DFT results

FeBa2SbO6 (Fm-3m)
functional: DFT-r2SCAN
Neel temperature: 55 K
mean field temperature: 127 K
Curie Weiss temperature: -316 K
magnon bandwidth: 25 meV
fastest magnon speed: 15 km/s
slowest magnon speed: 4.3 km/s
experiment: FeBa2SbO6 (hexagonal perovskite): Néel temperature 12 K

IrRh3K4Se8 (R-3m)
functional: DFT-r2SCAN
nearest neighbours (Ir–Se): 2.53 Å
nearest neighbours (Rh–Se): 2.53 Å
nearest neighbours (K–Se): 3.23 Å

Al2Ba2CsF11 (I4/mmm)
functional: r2SCAN shifted to the HSE06 gap
refractive index at 589 nm (across c): 1.46
refractive index at 589 nm (along c): 1.45

Sn4CoMg (I4/mcm)
functional: DFT-r2SCAN
site moments (Co): 1.24 μB

Heusler SnMnNi2
functional: DFT-r2SCAN
colour CIELAB (L*): 71
colour CIELAB (a*): 4
colour CIELAB (b*): 7
colour CIELAB (C*): 9

CoCu2Sr2O2S2 (I4/mmm)
functional: DFT-r2SCAN
shear modulus: 44.6 GPa
Young's modulus: 115 GPa
Poisson ratio: 0.29
density: 5.38 g/cm³
hydrostatic bulk modulus: 86.2 GPa
universal anisotropy index: 0.31

Na2K2P2S6 (C2/m)
functional: r2SCAN+rVV10
mean Bader basin volume (K): 21.6 Å³
mean Bader basin volume (Na): 9.4 Å³
mean Bader basin volume (P): 11.2 Å³
mean Bader basin volume (S): 34.9 Å³

V3WCr2 (P4/mmm)
functional: DFT-r2SCAN
mean Bader charge (V): 0.55 e
mean Bader charge (W): -0.87 e
mean Bader charge (Cr): -0.39 e

ordered Ba0.5Sr0.5Sn (Amm2)
functional: DFT-r2SCAN
elastic constant (C44): 15.0 GPa
elastic constant (C55): 16.9 GPa
elastic constant (C66): 33.2 GPa

YLiS2 (R-3m)
functional: DFT-r2SCAN
electrons per atom (filled shells, Y 4d): 1.8
electrons per atom (filled shells, S 3p): 4.9
band centre from the valence band top (filled shells, S 3p): -1.76 eV

Be2BiRbF8 (R32)
functional: DFT-r2SCAN
formation energy: -3.11 eV per atom

Mn2MgO4 (I41/amd)
functional: r2SCAN+U
electron effective mass: 1.20 electron masses

V4Hf3P4 (Immm)
functional: DFT-r2SCAN
interband ε2 (0.5 eV): 62
interband ε2 (0.75 eV): 51
interband ε2 (1 eV): 40
interband ε2 (1.25 eV): 37
interband ε2 (1.5 eV): 30
interband ε2 (2 eV): 22

Pd2Rh3Ta3 (Pmmm)
functional: DFT-r2SCAN
states at the Fermi level per eV per atom of its element (Ta 5d): 0.87
states at the Fermi level per eV per atom of its element (Rh 4d): 0.66
states at the Fermi level per eV per atom of its element (Pd 4d): 0.34

Bi3LuO4Cl4 (Amm2)
functional: r2SCAN+rVV10
hole mass (along a): 0.69 m_e
hole mass (along b): 1.3 m_e

Ga2Zn15Y2 (R-3m)
functional: DFT-r2SCAN
plasma frequency: 4.48 eV
rms Fermi velocity: 7.68 ×10⁵ m/s
resistivity times mean free path: 19.9 ×10⁻¹⁶ Ω m²
lowest plasma frequency: 4.22 eV
highest plasma frequency: 4.97 eV
resistivity times mean free path along best axis: 17.2 ×10⁻¹⁶ Ω m²